Calculated properties

tetragonal ordered Zr0.25Ti0.75O2 in P-4m2, no. 115, at 16 GPa; GGA-PBE; mean electron mass: 0.60 electron masses
tetragonal BiBrO4Sc2 in P4/mmm, no. 123; MACE-MPA-0 (machine-learned potential); elastic constant C44: 7.94 GPa